Formula; Case; Functional; Remark; Barrier height for polarization switching [meV per formula unit]
La/Ta co-substituted Pca2₁ ZrO2 (La on 6.25% of cation sites, Ta on 6.25% of cation sites); (001)-oriented film at +2% epitaxial strain, biaxial, one Zr28La2Ta2O64 special quasirandom structure, uniform switching in which polar layers become spacers and vice versa; r2SCAN+rVV10; "not checked against measurements; the path passes a structure below both polar states; the band's highest image may be no saddle"; 17.6